Computed values

When a C atom (bonded to 3 H and C; one of 3 alike) of intact adsorbed dicobalt hexacarbonyl tert-butylacetylene on bare monoclinic ZrO2(-111) (coverage 0.75 per nm²) is calculated with r2SCAN on r2SCAN+rVV10 geometries (remark: at best metastable, as a reacted form is lower), the ground-state partial charge on C from Bader analysis is 0.07 e, the Bader atomic charge q(C) in the core-hole final state, hole charge counted is -1.06 e, the Bader electron gain ΔN of the adsorbate in response to core ionization (overestimates the transferred charge) is 0.13 and the peak-to-peak variation of the initial-state carbon 1s shift among like atoms is 0.21 eV.